Computed values

r2SCAN+rVV10 gives a surface Ge atom (bonded to 3 Ge, and to As of the adsorbate; 0.4 Å below the adsorbate-free surface's top heavy atom) beside reacted AsH3 (split into AsH2 (on Ge) and H (on Ge)) on bare Ge(100), with buckled dimers (p(2×2)) (coverage 0.78 per nm²) (remark: other products may be lower) a lower end of the Ge–Ge bond-length range of 2.46 Å, a maximum bond distance r_max(Ge–Ge) of 2.59 Å and a Ge(surface)-As(adsorbate) bond distance of 2.46 Å.